At the vdW-DF-cx level, α-trisilicon tetranitride shows a directionally averaged hole effective mass (harmonic mean) of 1.348 m_e.
At the r²SCAN+rVV10 level, CsCl-type RhAl shows a Poisson's ratio νH in the Hill approximation of 0.288, a longitudinal acoustic velocity (polycrystalline average) of 6.667 km/s, a polycrystalline shear wave velocity of 3.640 km/s and a Debye temperature ΘD from the average sound velocity of 512.3 K.